First-principles data

At the rev-vdW-DF2 level, a pseudomorphic W film on the bare TiN(100) surface (remark: the same calculation in r2SCAN+rVV10 missed its lab check on wetting) shows a ΔEf (ML 1) per atom vs. unstrained bulk metal, negative for wetting of 1.98 eV, a layer 2 addition energy per atom, relative to the equilibrium bulk metal of -0.04 eV, a layer 3 addition energy per atom, relative to the equilibrium bulk metal of 0.35 eV, a change in surface energy on adding the first monolayer, relative to the bulk metal of 3.55 J m-2 and an Eb(1 ML) = (E_slab + N E_atom − EML/slab)/N of 6.76 eV.
At the LAK on r2SCAN geometries level, an O atom (bonded to 1 In and 2 Zn at 1.91 to 2.07 Å) in amorphous 1:3:6 indium-gallium-zinc oxide (defect-free, quenched sample 4) (remark: such values missed their lab check; a learned potential made the glass) shows a ¹⁷O quadrupole coupling C_Q (eQV_zz/h) of 4.38 MHz.
According to scalar-relativistic PBE0, an isolated system of one neutral nitrogen atom and one neutral tungsten atom (lowest electronic state found, relative to the separate atoms) (remark: not checked against measurements) has a two-body interaction energy at 0.2 Å separation of 8165.3 eV, a two-body interaction energy at 0.25 Å separation of 4984.7 eV, a two-body interaction energy at 0.3 Å separation of 3243.7 eV, a two-body interaction energy at 0.35 Å separation of 2176.4 eV, a two-body interaction energy at 0.4 Å separation of 1498.8 eV and a two-body interaction energy at 0.45 Å separation of 1061.8 eV.
According to ωB97M-V//ωB97X-D3(BJ), the gas-phase dissociative ionization e⁻ + SiO → Si⁺ + O + 2 e⁻ (remark: not checked against measurements) has a thermodynamic threshold (T = 0 K) of 16.15 eV.
At the ωB97M-V//ωB97X-D3(BJ) level, the breakup of the free Os(OH)4⁻ ion into separated Os(OH)3 and OH⁻ fragments (remark: not checked against measurements) shows a dissociation energy (T = 0 K) of 3.88 eV.
At the ωB97M-V/SMD//B3LYP-D4 level, the aqueous cleavage of the Ge-Si bond of GeH(OH)2-SiH3 (a cluster model of SiGe) by F⁻ (3 further explicit waters, etchant at 1 mol/L, associative path) (remark: this method missed its lab check) shows an electronic energy of the pre-reaction complex with respect to the separated reactants of -51.3 kJ mol⁻¹, an electronic energy of the first transition state (Ge-F bond formation) relative to the separated reactants of -28.3 kJ mol⁻¹, an electronic energy change from the separated reactants to the first intermediate (adduct) of -38.0 kJ mol⁻¹, an Eel(TS2, Ge–Si cleavage) − Eel(separated reactants) of 64.0 kJ mol⁻¹, an INT2 electronic energy relative to infinitely separated reactants (bond broken, new substituent on the central atom) of 59.9 kJ mol⁻¹ and an E_elec(TS3, H transfer) − ΣE_elec(isolated reactants) of 72.7 kJ mol⁻¹.
According to HSE06-D3//r2SCAN+rVV10, SiH3(NiPr2) on 1 ML OH-capped 4H-SiC(0001) (one OH atop each top Si) (coverage 1.02 per nm², intact) (remark: not checked against measurements; an idealized termination) has an energy of adsorption, negative when adsorption is favorable of -0.53 eV.
According to scalar-relativistic Hartree-Fock, an isolated system of one neutral oxygen atom and one neutral germanium atom (lowest electronic state found, relative to the separate atoms) (remark: not checked against measurements) has a two-body interaction energy at 0.15 Å separation of 8668.1 eV, a two-body interaction energy at 0.2 Å separation of 4936.6 eV, a two-body interaction energy at 0.25 Å separation of 3124.9 eV, a two-body interaction energy at 0.3 Å separation of 2120.2 eV, a two-body interaction energy at 0.35 Å separation of 1435.0 eV and a two-body interaction energy at 0.4 Å separation of 991.5 eV.
At the r2SCAN-D4//ωB97X-D3(BJ) level, the dissociative attachment process e + CClBrI2 → Cl + CBrI2⁻ in the gas phase (remark: not checked against measurements) shows a thermodynamic threshold (T = 0 K) of 0.28 eV.
According to r2SCAN, polar orthorhombic HfO2 doped with 12.5% Ce (cation-site basis), dopant-ordered by filling adjacent cation planes perpendicular to the Pca2_1 c axis in turn (stress-free, Hf28Ce4O64 cell, single domain, axis 1 the long one and 3 along the polarization as counted from fluorite) (remark: not checked against measurements) has a C44 of 90 GPa, a C55 of 79 GPa and a C66 of 120 GPa.
At the scalar-relativistic LDA level, an isolated system of one neutral zinc atom and one neutral technetium atom (lowest electronic state found, relative to the separate atoms) (remark: not checked against measurements) shows a two-body interaction energy at 0.3 Å separation of 8182.3 eV, a two-body interaction energy at 0.35 Å separation of 5502.3 eV, a two-body interaction energy at 0.4 Å separation of 3804.4 eV, a two-body interaction energy at 0.45 Å separation of 2720.0 eV, a two-body interaction energy at 0.5 Å separation of 2002.1 eV and a two-body interaction energy at 0.6 Å separation of 1056.4 eV.
According to r2SCAN+rVV10, one CH4 molecule in methyl-terminated OSG (SiCOH) with Me/Si ≈ 0.67 (Si27C18O45H54 cell) (at one cell's lowest site, centred 2.58 Å from the nearest atom of the undisturbed glass, closest contact H to H 2.34 Å, at rest) (remark: the glass is a bond-switching model) has a net Bader charge on the molecule of 0.00 e, a maximum bond length in the molecule of 1.092 Å, a maximum displacement d_max of any glass atom of 0.26 Å and an E_strain (glass) of 0.02 eV.
At the ωB97X-D3(BJ) level, gaseous PtBr3⁻ (singlet, anion of: platinum tribromide) shows a distance from the Pt centre to the nearest ligand Br atom of 2.343 Å, a largest Pt–Br separation between centre and ligand of 2.405 Å, a smallest angle subtended at platinum by two bonded bromine atoms of 96 degrees and a maximum bond angle θ(Br-Pt-Br) of 168 degrees.
According to PBEsol, Al_1 on Pd(111) (remark: the same calculation in r2SCAN+rVV10 missed its lab check on metal adatoms) has an Ead, free-atom reference (negative for exothermic adsorption) of -5.108 eV.
According to PBEsol, ordered Zr0.5Ti0.5Te2 (P2/m, #10) (r2SCAN structure, axes b < c < a) (remark: without dispersion, so weakly bound layers or chains may lie too far apart) has a ratio λ/⟨σ⟩ of mean free path to direction-averaged conductivity (constant λ) of 37.7 ×10⁻¹⁶ Ω m².
According to ωB97M-V/SMD//B3LYP-D4 with 12 explicit outer waters plus a DLPNO-CCSD(T) correction found without them, the formation of [Sb(NH2OH)(OH)3] from [Sb(OH)3] and NH2OH in aqueous solution (ligand, in any protonation state: hydroxylamine) (remark: not checked against measurements, and ωB97M-V/SMD's mean absolute error on binding constants is 1.8 log units) has a log Keq at 25 °C of 0.4.
According to ωB97M-V/SMD//B3LYP-D4, the first transition state in the aqueous oxidation of the Si-Si bond of SiH2(OH)-SiH2F (a cluster model of silicon) by HO2⁻ (3 further explicit waters, etchant at 1 mol/L, multistep oxidation; at this point: Si-O forms and 2 H transfers) has a Si-Si WBO (bond to leaving group) of 0.92, an IAO charge on the central Si atom of 0.78 e and a net atomic charge of the leaving Si from IAO population analysis of 0.84 e.
At the PBEsol level, rutile TiO2 ((111) film clamped to the lattice of RhO2, space group C2/m, the ideal rutile cell's axes a ≤ b, single domain at 0 K and fixed strain) (remark: the same calculation in r2SCAN+rVV10 missed its lab check; its symmetry isn't settled; undoped rutile TiO2 comes out much too soft) shows an effective dielectric constant perpendicular to the film plane over a ±1 MV/cm field range of 397, a field-induced polarization perpendicular to the film at 1 MV/cm of 35.05 μC/cm2 and a stored energy density at an out-of-plane field of 1 MV/cm of 16.18 J/cm³.
At the r2SCAN level, the O_i–P_Cu defect pair in Cu (Fm-3m, #225) (108-site supercell) (remark: not checked against measurements) shows a binding energy Eb in the most energetically favorable arrangement identified (positive values indicate attraction) of 0.465 eV.
At the optB88-vdW//rev-vdW-DF2 level, the surface reaction BHOH_ads → BH_ads + OH_ads over Ru(0001) (remark: the same calculation in rev-vdW-DF2 missed its lab check; a bond is so stretched that an adsorbate may be little more than its pieces) shows an activation energy from the adsorbed reactant of 1.69 eV.
At the r2SCAN+rVV10 level, a gain peak (mostly the symmetric Si-H stretch of SiH3 bonded to Ge) in the infrared difference spectrum (after less before, reacting groups only, field normal to the surface, 20 cm-1 line width) of the step Si2H6(g) → SiH3* + SiH3* (at neighbouring atoms of two dimers in one row (bare Si and bare Ge)) on otherwise H-covered Si(001)-2×1 (2.4 nm² cell) (remark: not checked against measurements; this method's intensities are noisy on Si and Ge, and weak ones by twofold or more; the product may have lower forms) shows an integrated absorption intensity A gained per cell, as for one IR line of equal height of 42 km/mol.
At the r2SCAN-D4//ωB97X-D3(BJ) level, the gas-phase dissociative ionization e⁻ + WOCl4(OMe2) → WOCl3(OMe2) + Cl⁺ + 2 e⁻ (remark: not checked against measurements) shows a thermodynamic threshold (T = 0 K) of 15.88 eV.
At the HSE06 on r2SCAN geometries level, an O atom (bonded to 1 In and 3 Zn; 2.70 Å from the defect) at interstitial H (charge -1; as H on metal; nearest metals Zn at 1.7 Å, Zn at 1.8 Å, In at 2.7 Å, Zn at 2.7 Å and Zn at 2.9 Å) in amorphous ternary oxide containing indium and zinc in a mole ratio of 1 to 3 (remark: such values missed their lab check; a learned potential made the glass; usually not the lowest form at this charge) shows a ¹⁷O quadrupole coupling C_Q (eQV_zz/h) of 3.03 MHz.
At the r2SCAN+rVV10 level, Bi adatom on a freestanding 1T-phase SnS2 monolayer (remark: depends on the cell's size; not checked against measurements) shows an E^f[X^0] with μ_Bi fixed at bulk elemental Bi of 1.63 eV.